At the hybrid DFT (HSE06) level, Ba3ZnO4 [Pnma] shows a calculated minimum vertical gap between the valence and conduction bands of 4.35 eV and a calculated band gap in the presence of spin-orbit coupling of 4.34 eV.
According to RPA on RPBE's orbitals, for r2SCAN+rVV10's lowest face, Sr2Ca2P2O [I4/mmm] has an E_surf (RPA) of 0.64 J/m².